With r2SCAN+U+rVV10 shifted to the HSE06 gap, we obtain for Rb2CuVCl6 (P-3m1) a n∞ of 1.90, a high-frequency dielectric constant of 3.61, an index of refraction at 589 nm of 1.67, a birefringence in the long-wavelength limit of 0.128, a birefringence at 589 nm of 0.649 and an energy at which direct absorption first reaches 1 per micrometre of 1.71 eV.
Calculations on Dy5(BO3)2F9 (C2/c) with r2SCAN shifted to the HSE06 gap yield a n∞ of 1.68, a high-frequency dielectric constant of 2.81, an index of refraction at 589 nm of 1.69, a birefringence in the long-wavelength limit of 0.027, a birefringence at 589 nm of 0.028 and an Abbe number of 81.
Calculations on C11H15N3O7 (P-1) with r2SCAN+rVV10 shifted to the HSE06 gap yield a n∞ of 1.78, a high-frequency dielectric constant of 3.16, an index of refraction at 589 nm of 1.87, a birefringence in the long-wavelength limit of 0.463, a birefringence at 589 nm of 0.591 and an Abbe number of 8.6.
With r2SCAN shifted to the HSE06 gap, we obtain for La2O2(CO3) (Cmcm) a n∞ of 1.86, a high-frequency dielectric constant of 3.46, an index of refraction at 589 nm of 1.89, a birefringence in the long-wavelength limit of 0.081, a birefringence at 589 nm of 0.085 and an Abbe number of 46.
Calculations on SrAu2P4 (Fddd) with r2SCAN shifted to the HSE06 gap yield a n∞ of 3.40, a high-frequency dielectric constant of 11.6, an index of refraction at 589 nm of 4.27, a birefringence in the long-wavelength limit of 0.529, a birefringence at 589 nm of 1.038 and an energy at which direct absorption first reaches 1 per micrometre of 1.27 eV.
Calculations on K2NiTiS4 (C2/c) with r2SCAN+rVV10 shifted to the HSE06 gap yield a n∞ of 2.14, a high-frequency dielectric constant of 4.58, an index of refraction at 589 nm of 2.31, a birefringence in the long-wavelength limit of 0.296, a birefringence at 589 nm of 0.388 and an energy at which direct absorption first reaches 1 per micrometre of 2.48 eV.
Calculations on Cs2Na2CeSe4 (C2/m) with r2SCAN+rVV10 shifted to the HSE06 gap yield a n∞ of 2.23, a high-frequency dielectric constant of 4.97, an index of refraction at 589 nm of 2.76, a birefringence in the long-wavelength limit of 0.166, a birefringence at 589 nm of 0.681 and an energy at which direct absorption first reaches 1 per micrometre of 2.08 eV.
Calculations on CuFeI2Cl2 (P1) with r2SCAN+U+rVV10 shifted to the HSE06 gap yield a n∞ of 2.30, a high-frequency dielectric constant of 5.31, an index of refraction at 589 nm of 3.19, a birefringence in the long-wavelength limit of 0.261, a birefringence at 589 nm of 1.134 and an energy at which direct absorption first reaches 1 per micrometre of 1.95 eV.
Calculations on SrHf7O15 (P1) with r2SCAN shifted to the HSE06 gap yield a n∞ of 2.04, a high-frequency dielectric constant of 4.17, an index of refraction at 589 nm of 2.07, a birefringence in the long-wavelength limit of 0.044, a birefringence at 589 nm of 0.047 and an Abbe number of 48.
Calculations on GaSiAsTe (P3m1) with r2SCAN+rVV10 shifted to the HSE06 gap yield a n∞ of 3.13, a high-frequency dielectric constant of 9.81, an index of refraction at 589 nm of 3.67, a birefringence in the long-wavelength limit of 0.188, a birefringence at 589 nm of 0.082 and an energy at which direct absorption first reaches 1 per micrometre of 1.78 eV.
Calculations on Ba3SrPa2O9 (C2) with r2SCAN shifted to the HSE06 gap+SOC yield a n∞ of 1.92, a high-frequency dielectric constant of 3.68, an index of refraction at 589 nm of 1.95, a birefringence in the long-wavelength limit of 0.020, a birefringence at 589 nm of 0.021 and an Abbe number of 43.
With r2SCAN shifted to the HSE06 gap, we obtain for Ba2LaInO5 (Cmc21) a n∞ of 1.98, a high-frequency dielectric constant of 3.92, an index of refraction at 589 nm of 2.02, a birefringence in the long-wavelength limit of 0.054, a birefringence at 589 nm of 0.058 and an Abbe number of 31.
With r2SCAN+rVV10 shifted to the HSE06 gap, we obtain for Fr2RbScCl6 (Fm-3m) a n∞ of 1.67, a high-frequency dielectric constant of 2.78, an index of refraction at 589 nm of 1.69, an Abbe number of 41, an energy at which direct absorption first reaches 1 per micrometre of 5.95 eV and a computed absorption onset relative to the band gap of 0.21 eV.
With r2SCAN shifted to the HSE06 gap, we obtain for half-Heusler TiIrSb (F-43m) a n∞ of 3.79, a high-frequency dielectric constant of 14.4, an index of refraction at 589 nm of 4.52, an energy at which direct absorption first reaches 1 per micrometre of 2.54 eV, a computed absorption onset relative to the band gap of 0.85 eV and an energy at which direct absorption first reaches 10 per micrometre of 2.62 eV.
Calculations on Li3MnRuO6 (C2) with r2SCAN+U shifted to the HSE06 gap yield a n∞ of 2.36, a high-frequency dielectric constant of 5.57, an index of refraction at 589 nm of 2.54, a birefringence in the long-wavelength limit of 0.280, a birefringence at 589 nm of 0.347 and an Abbe number of 8.7.
Calculations on CsLiNd2S4 (Cmcm) with r2SCAN+rVV10 shifted to the HSE06 gap yield a n∞ of 2.25, a high-frequency dielectric constant of 5.08, an index of refraction at 589 nm of 2.38, a birefringence in the long-wavelength limit of 0.049, a birefringence at 589 nm of 0.067 and an energy at which direct absorption first reaches 1 per micrometre of 3.10 eV.